Calculated properties

Formula, Space group, System, Theory, Remark, Result
2H-MoS₂, -, "vacancy–H defect pair (v_Mo–Hᵢ), 2H polytype, at the measured lattice, charge -3, Cs symmetry, local vibrational mode: the 2nd highest of 3, a bend or wag of H across its bond to S", r2SCAN, the structure may be metastable in r2SCAN, Δω_harm (H→D at the defect) -188.8 cm-1; harmonic H/D frequency ratio with the defect's H replaced by D 1.379; harmonic isotope shift for ³²S → ³⁴S at an S atom 1.35 Å from the defect's H -0.7 cm-1
fluorite CaF₂, -, "Na–O defect pair (Na_Ca–O_F), charge +2, Cs symmetry, local vibrational mode: the 2nd highest of 2", RPBE at r2SCAN's lattice, the structure may be metastable in r2SCAN; the structure changed as it relaxed, harmonic frequency calculated in the 72-atom host supercell with one k-point 554 cm-1
wet-etch reaction in which aqueous OH⁻ breaks the Si-Si bond of silicon modeled as a SiH(SiH₃)₂-SiH₃ cluster, -, "1 explicit waters beyond the reactants, c(etchant) = 1 mol/L, associative", ωB97M-V/SMD//B3LYP-D4, this method missed its lab check; with so few waters the barrier may be far off, gas-phase electronic term ΔE‡_gas of the Gibbs energy of activation at 25 °C -152.8 kJ mol⁻¹; implicit-solvent correction to the activation free energy at 25 °C 132.2 kJ mol⁻¹; zero-point correction to the Gibbs free energy barrier at 25 °C 9.2 kJ mol⁻¹; thermal enthalpy part of the Gibbs energy barrier at 25 °C -0.8 kJ mol⁻¹; −TΔ‡S (25 °C) 44.3 kJ mol⁻¹
"La₂O₃(0001) (hexagonal, hydroxylated, 10.0 OH/nm²)", -, "band of the bend of OH bonded to Hf and two La (the 4th highest in wavenumber of 4 such; one mode per cell) at the reacting site before the step O-HfCl3* + H2O → O-HfCl2(OH)* + HCl (earlier: HfCl4 binds at O-H and loses Cl as HCl), cell area 1.2 nm²", PBEsol, "such values missed their lab check in r2SCAN+rVV10; one of several forms of this termination; less sure, as it couples to atoms that were held", vibrational frequency in the harmonic approximation 566 cm-1
an extra Br atom in amorphous Ta2N, -, "in one cell, at the most stable site, with nearby atoms Ta 2.50, Ta 2.74, Ta 2.75, N 2.87, N 2.87, Ta 2.90, Ta 2.91, Ta 2.92 Å away", r2SCAN, "a most stable site has a host atom moved to another place, and a lower one may have been missed; a learned potential made the glass", AIM charge of Br -0.69 e; approximate partial volume of Br 21.2 Å³; maximum host-atom displacement d_max (found for nitrogen) 2.83 angstrom
monoclinic (P21/c) ZrO₂ with V on 12.5% of cation sites and N on 6.25% of anion sites, -, "zero stress, one Zr₂₈V₄O₆₀N₄ special quasirandom structure (SQS)", r2SCAN, not checked against measurements; the polar phase is strongly distorted; a more distorted form of the stress-free polar phase is lower, total energy difference with respect to the polar Pca2_1 polymorph -32.1 meV per formula unit
bare Ru(0001), -, "C atom (in C8H24N4Ta; bonded to 3 H and N; one of 8 alike) of reacted Ta(NMe2)5 (split into C8H24N4Ta (on Ru) and C2H6N (on Ru)), coverage 0.99 per nm²", r2SCAN ΔSCF on r2SCAN+rVV10 geometries, not checked against measurements; other products may be lower, C 1s XPS chemical shift vs. C bonded to 3 H and N in gas-phase Ta[N(CH3)2]5 (adsorbate-free surface work function added) 0.06 eV
luzonite-type Ga₃AlAs₄, -, "Rh-for-Al substitution, chemically ordered alloy", G0W0@r2SCAN + r2SCAN relaxation energies, less sure for a partly filled d or f shell; a lower state may be missing; a charge may not be stable; a doubtful quasiparticle; not converged with the cell's size; not checked against measurements, charge-state transition level (+1/0) referenced to the VBM 0.73 eV
unterminated 4H-SiC(112̄0) surface, -, "Cl atom (in C2H6ClSi; bonded to Si, and to Si of the surface) of reacted SiMe3Cl (split into C2H6ClSi (on C and Si) and CH3 (on Si)), coverage = 0.93/nm2", r2SCAN+rVV10, other products may be lower, d(Cl–Si) 2.20 angstrom; Cl–Si bond length to the surface 2.29 angstrom; vertical offset Δz from the highest non-H atom of the pre-adsorption surface 1.8 angstrom
amorphous In-Ga-Zn oxide (In:Ga:Zn = 1:3:6), -, "O atom (neighbours Zn at 1.95 Å (which has 4 O), In at 2.11 Å (6 O), In at 2.13 Å (5 O)), defect-free, quenched sample 7, 1 eV broadening, energy scale calibrated to ZnO's measured peak", r2SCAN with half a core hole, not checked against measurements; a learned potential made the glass, "X-ray absorption cross-section σ at O K-edge peak 1 of 3 0.75 Mb; peak absorption cross section at the oxygen K edge (2nd peak out of 3) 1.08 Mb; σ_peak (O K-edge XAS, peak 3 of 3) 0.48 Mb"
"amorphous silicon oxycarbide with 9% C and without H, containing one interstitial Co atom", -, "q = +1, mean over supercells", r2SCAN, the glass is a bond-switching model, "Bader charge of Co at the transition state of migration 0.85 e; total magnetic moment at the transition state of migration 2 μB; minimum Co–neighbour separation at the saddle point of the migration path 2.08 angstrom; E_strain(TS) of the amorphous host, migration 0.49 eV"
amorphous SiO2 of low density, -, one NO molecule, transition-state theory on r2SCAN on r2SCAN+rVV10 geometries, "not checked against measurements; the glass is a bond-switching model; the search can miss sites where the gas takes an electron or reacts; uncertain by an order of magnitude or more; a real film may be far more permeable; in some cells what the saddle joins is unconfirmed, or the top is approximate, as no saddle converged", "base-10 logarithm of the dilute-gas permeability P in mol/(m s Pa) at 25 °C, median across 5 cells -14.0; base-10 logarithm of the dilute-gas permeability P in mol/(m s Pa) at 200 °C, median across 5 cells -13.9; base-10 logarithm of the dilute-gas permeability P in mol/(m s Pa) at 400 °C, median across 5 cells -13.8; base-10 logarithm of the dilute-gas permeability P in mol/(m s Pa) at 900 °C, median across 5 cells -13.5"
SiO2 on the polar faces of GaN, -, O atom (bonded to 2 Si at 1.60 to 1.64 Å with an angle of 156°; 2.4 Å from the defect's centre; 1.5 Å into the amorphous SiO2 from the interface at the N face (000-1) of GaN) at interstitial H (charge +1; 0.1 Å into the amorphous SiO2 from the interface at the N face (000-1) of GaN) in a stack, HSE06 ΔSCF, atoms' shifts narrowly missed their lab check; one small model of the interface, O 1s chemical shift from the average binding energy in the bulk-like region of the amorphous SiO₂ in the absence of the defect 1.06 eV
hexagonal Ti₂AlC, "P6₃/mmc, No. 194", Ir-for-Al substitution, optB86b-vdW on r2SCAN geometries, not checked against measurements, heat of solution of iridium (references: bulk Ir and bulk Al) 0.52 eV
cubic MgO, "Fm3̄m, No. 225", "B–N defect pair (B_Mg–N_O), charge -1, spin 1/2, about Cs symmetry, nucleus: O with 5 Mg at 1.95 to 2.05 Å, 2.81 Å from the atom with the most spin", r2SCAN on HSE06 geometries, this charge is never the stable one, ¹⁷O CQ 1.66 MHz; Voronoi spin population of the atom 0.036 electrons
a-GaZnO (Ga:Zn = 2:1), -, "O atom (bonded to 1 Ga and 2 Zn; 2.84 Å from the defect) at an O vacancy holding one H (charge +1; as H on metal; the missing O was bonded to 2 Ga and 1 Zn; nearest metals Ga at 1.9 Å, Zn at 2.0 Å, Ga at 2.5 Å, Ga at 2.5 Å and Zn at 3.5 Å)", r2SCAN, such values missed their lab check; a learned potential made the glass; includes a lasting rearrangement of the glass, ¹⁷O quadrupole coupling C_Q (eQV_zz/h) -3.96 MHz; EFG asymmetry parameter η 0.86